Formula	Method	Nearest-neighbour distance to Te at the saddle point for the most facile hop [angstrom]	Vertical distance above the clean surface's outermost atom at the saddle of the minimum-barrier hop [angstrom]	net Bader charge at the saddle point of the lowest-energy hopping path [e]	Absolute Hirshfeld spin moment of the adatom at the saddle point of the easiest hop [μB]
isolated Ru atom on a single MoTe$_{2}$ layer	r2SCAN+rVV10	2.50	1.54	0.06	1.74